Compound  Case  Method  Remark  Result
Ir(acac)(CO) + SiH$_{4}$ → IrH(SiH$_{3}$)(acac)(CO) (oxidative addition, gas phase)  acac: acetylacetonate  ωB97M-V//ωB97X-D3(BJ)  this method missed its lab check on transition metals' reaction enthalpies  reaction enthalpy ΔH$_{r}$ (298 K) -245.0 kJ mol⁻¹; reaction Gibbs energy Δ$_{r}$G at 100 °C and 1 bar -192.6 kJ mol⁻¹; reaction Gibbs energy Δ$_{r}$G at 200 °C and 1 bar -178.0 kJ mol⁻¹; reaction Gibbs energy Δ$_{r}$G at 300 °C and 1 bar -163.6 kJ mol⁻¹; reaction Gibbs energy Δ$_{r}$G at 400 °C and 1 bar -149.3 kJ mol⁻¹
the gas-phase reaction Zn(C2H5)I → Zn(C2H5) + I  -  PBE0-D3(BJ)  not checked against measurements  heat of reaction, ΔH, at 298 K 327.3 kJ mol⁻¹; reaction entropy change, ΔS$_{r}$, at 298 K and 1 bar 131 J/(mol K)
gas-phase reaction Ti(N(CH3)2)2Cl2 → Ti(CH3NCH2)(N(CH3)2)Cl2 + H  -  ωB97M-V//PBE0-D3(BJ)  not checked against measurements; unsure, as CCSD(T) disagrees  heat of reaction, ΔH, at 298 K 314.4 kJ mol⁻¹
gas-phase protolysis Pt(MeCp)(CH3)3 + HI → Pt(MeCp)(CH3)2I + CH4  -  ωB97M-V//ωB97X-D3(BJ)  this method missed its lab check on transition metals' reaction enthalpies  reaction enthalpy ΔH$_{r}$ (298 K) -117.0 kJ mol⁻¹; reaction Gibbs energy Δ$_{r}$G at 100 °C and 1 bar -109.2 kJ mol⁻¹; reaction Gibbs energy Δ$_{r}$G at 200 °C and 1 bar -107.5 kJ mol⁻¹; reaction Gibbs energy Δ$_{r}$G at 300 °C and 1 bar -105.6 kJ mol⁻¹; reaction Gibbs energy Δ$_{r}$G at 400 °C and 1 bar -103.8 kJ mol⁻¹
gas-phase reaction cyclo[C(CH(CH3)2)CH2CH2CH(CH3)CH2CH] → cyclo[C(CH(CH3)2)CH2CH2CH(CH3)CHCH] + H  -  r²SCAN+rVV10//PBE0-D3(BJ)  not checked against measurements  heat of reaction, ΔH, at 298 K 321.2 kJ mol⁻¹
gas-phase formation of Ni(CH$_{2}$CHCH$_{2}$)(SiH$_{3}$) and CH$_{3}$CHCH$_{2}$ from Ni(CH$_{2}$CHCH$_{2}$)$_{2}$ and SiH$_{4}$ by silylation  -  CCSD(T)//ωB97X-D3(BJ)  not checked against measurements; a large T1 diagnostic  reaction enthalpy ΔH$_{r}$ (298 K) 121.9 kJ mol⁻¹
the gas-phase ligand exchange BCl3 + Si2H6 → BHCl2 + SiH3SiH2Cl  -  PW6B95-D3(BJ)//ωB97X-D3(BJ)  not checked against measurements  reaction enthalpy ΔH$_{r}$ (298 K) -12.1 kJ mol⁻¹
gas-phase reaction MoO2Cl → MoOCl + O  -  optB88-vdW//PBE0-D3(BJ)  not checked against measurements  heat of reaction, ΔH, at 298 K 673.4 kJ mol⁻¹
the gas-phase reaction Zr(OtBu)4 + NH3 → Zr(NH2)(OtBu)3 + tBuOH  -  r²SCAN-D4//PBE0-D3(BJ)  not checked against measurements  ΔrH(298 K) 82.6 kJ mol⁻¹
MoOF$_{4}$ + CO → MoF$_{4}$ + CO$_{2}$ (O transfer, gas phase)  -  PW6B95-D3(BJ)//ωB97X-D3(BJ)  the same calculation in ωB97M-V missed its lab check on transition metals' reaction enthalpies  reaction enthalpy ΔH$_{r}$ (298 K) 0.4 kJ mol⁻¹
gas-phase ligand-exchange reaction SiH(CH$_{3}$)$_{3}$ + Zn(C$_{2}$H$_{5}$)$_{2}$ → Si(CH$_{2}$CH$_{3}$)(CH$_{3}$)$_{3}$ + ZnH(C$_{2}$H$_{5}$)  -  CCSD(T)//ωB97X-D3(BJ)  not checked against measurements  reaction enthalpy ΔH$_{r}$ (298 K) -18.5 kJ mol⁻¹
gas-phase reaction SiMe3(NEtMe) → SiMe3(NHMe) + C2H4  -  PBE0-D3(BJ)  not checked against measurements  ΔrH(298 K) 89.0 kJ mol⁻¹; ΔS(298 K, 1 bar) for the reaction 172 J/(mol K)
gas-phase reaction SiMe3(NMe2) + HF → SiMe2F(NMe2) + CH4  -  ωB97M(2)//PBE0-D3(BJ)  -  ΔrH(298 K) -163.0 kJ mol⁻¹
gas-phase silylation Sc(MeCp)3 + SiH4 → Sc(MeCp)2(SiH3) + MeCpH  MeCpH: 1-methylcyclopentadiene  ωB97M-V//ωB97X-D3(BJ)  not checked against measurements  reaction enthalpy ΔH$_{r}$ (298 K) 94.7 kJ mol⁻¹; reaction Gibbs energy Δ$_{r}$G at 100 °C and 1 bar 68.8 kJ mol⁻¹; reaction Gibbs energy Δ$_{r}$G at 200 °C and 1 bar 61.9 kJ mol⁻¹; reaction Gibbs energy Δ$_{r}$G at 300 °C and 1 bar 55.1 kJ mol⁻¹; reaction Gibbs energy Δ$_{r}$G at 400 °C and 1 bar 48.2 kJ mol⁻¹
the gas-phase oxidative addition Ru(C6H6) + NH3 → RuH(C6H6)(NH2)  -  CCSD(T)//ωB97X-D3(BJ) (ωB97X-V for some structures)  the same calculation in ωB97M-V missed its lab check on transition metals' reaction enthalpies  reaction enthalpy ΔH$_{r}$ (298 K) -183.1 kJ mol⁻¹
gas-phase oxidative addition Ru(dmbd)(CO)2 + Si2H6 → Ru(SiH3)2(dmbd)(CO)2  dmbd: 2,3-dimethylbutadiene  PBE0-D3(BJ)//ωB97X-D3(BJ)  the same calculation in ωB97M-V missed its lab check on transition metals' reaction enthalpies; the bond is only partly broken in the product  reaction enthalpy ΔH$_{r}$ (298 K) -145.0 kJ mol⁻¹
gas-phase reaction Al(CH3CH(CH2)CH3)I2 → AlI2 + CH3CH(CH2)CH3  -  r²SCAN+rVV10//PBE0-D3(BJ)  not checked against measurements  heat of reaction, ΔH, at 298 K 289.2 kJ mol⁻¹
gas-phase reaction PCl3 + HF → PFCl2 + HCl  -  ωB97M(2)//PBE0-D3(BJ)  -  ΔrH(298 K) -35.7 kJ mol⁻¹
the gas-phase ligand exchange RhCl(CO)2 + SiH2I2 → RhI(CO)2 + SiH2ClI  -  CCSD(T)//ωB97X-D3(BJ)  not checked against measurements  reaction enthalpy ΔH$_{r}$ (298 K) -46.8 kJ mol⁻¹
gas-phase reaction Al(CH3CH(CH2)CH3)2(iPr-amd) → Al(CH3CH(CH3)NC(CH3)NCHCH3)(CH3CH(CH2)CH3)2 + CH3  iPr-amd: N,N'-diisopropylacetamidinate  optB88-vdW//PBE0-D3(BJ)  not checked against measurements  heat of reaction, ΔH, at 298 K 295.9 kJ mol⁻¹
gas-phase reaction Mo(CH2CHCH2)4 → Mo(CH2CHCH2)2 + CH2CHCH2CH2CHCH2  -  r²SCAN-D4//PBE0-D3(BJ)  not checked against measurements; a ground state's spin is unsure  heat of reaction, ΔH, at 298 K 215.8 kJ mol⁻¹
the gas-phase abstraction CuCl + H → Cu + HCl  -  r²SCAN-D4//ωB97X-D3(BJ)  the same calculation in ωB97M-V missed its lab check on transition metals' reaction enthalpies  reaction enthalpy ΔH$_{r}$ (298 K) -62.5 kJ mol⁻¹
gas-phase reaction Lu(OMe)3 → LuH(OMe)2 + HCHO  -  ωB97M(2)//PBE0-D3(BJ)  not checked against measurements  ΔrH(298 K) 250.8 kJ mol⁻¹
the gas-phase reaction Si2H6 → 2 SiH3  -  ωB97M(2)//PBE0-D3(BJ)  not checked against measurements  heat of reaction, ΔH, at 298 K 321.1 kJ mol⁻¹
gas-phase reaction Zn(iPr-amd)(C2H5) → Zn(CH3CH(CH3)NC(CH3)NH)(C2H5) + CH3CHCH2  iPr-amd: N,N'-diisopropylacetamidinate  ωB97M-V//PBE0-D3(BJ)  not checked against measurements  heat of reaction, ΔH, at 298 K 74.3 kJ mol⁻¹
gas-phase reaction Ir(MeCp)(chd) → Ir(cyclo[CH2CHCHCHCHCH])(MeCp) + H  chd: 1,3-cyclohexadiene  r²SCAN-D4//PBE0-D3(BJ)  not checked against measurements  heat of reaction, ΔH, at 298 K 351.8 kJ mol⁻¹
formation of Al(SiHCl$_{2}$)(CH$_{3}$)$_{2}$ from AlH(CH$_{3}$)$_{2}$ and SiCl$_{2}$ via gas-phase insertion  -  ωB97M-V//ωB97X-D3(BJ)  -  reaction enthalpy ΔH$_{r}$ (298 K) -130.3 kJ mol⁻¹; reaction Gibbs energy Δ$_{r}$G at 100 °C and 1 bar -74.0 kJ mol⁻¹; reaction Gibbs energy Δ$_{r}$G at 200 °C and 1 bar -57.8 kJ mol⁻¹; reaction Gibbs energy Δ$_{r}$G at 300 °C and 1 bar -41.6 kJ mol⁻¹; reaction Gibbs energy Δ$_{r}$G at 400 °C and 1 bar -25.4 kJ mol⁻¹
gas-phase formation of CH$_{3}$Si(CH$_{3}$)$_{2}$SiH$_{3}$ and H$_{2}$ from SiH(CH$_{3}$)$_{3}$ and SiH$_{4}$ by silylation  -  r²SCAN-D4//ωB97X-D3(BJ)  not checked against measurements  reaction enthalpy ΔH$_{r}$ (298 K) 10.1 kJ mol⁻¹
AlCl3 + SiCl2 → Al(SiCl3)Cl2 (insertion, gas phase)  -  r²SCAN-D4//ωB97X-D3(BJ)  -  reaction enthalpy ΔH$_{r}$ (298 K) -99.1 kJ mol⁻¹
gas-phase reaction SiCl2(CH3)2 → C2H6 + SiCl2  -  optB88-vdW//PBE0-D3(BJ)  not checked against measurements  heat of reaction, ΔH, at 298 K 189.7 kJ mol⁻¹
gas-phase abstraction Ru(cymene)(chd) + H → Ru(cyclo[C(C(CH3)2)CHCHC(CH3)CHCH])(chd) + H2  chd: 1,3-cyclohexadiene, cymene: p-cymene  PBE0-D3(BJ)//ωB97X-D3(BJ)  the same calculation in ωB97M-V missed its lab check on transition metals' reaction enthalpies  reaction enthalpy ΔH$_{r}$ (298 K) -66.7 kJ mol⁻¹
gas-phase reaction CH3NHCH2CH2N(CH3)CH3 → CH3N(CH2)CH3 + CH3NHCH2  -  rev-vdW-DF2//PBE0-D3(BJ)  not checked against measurements  heat of reaction, ΔH, at 298 K 273.0 kJ mol⁻¹